DFT results

initially bare GaN(10-10), after replacing 2 N by 3 O at 3.0 places per nm², cell area 0.99 nm² by RPBE//r²SCAN+rVV10 -> vacuum-level shift ΔE$_{vac}$ from the unmodified surface, with the slab-interior potential as reference 1.42 eV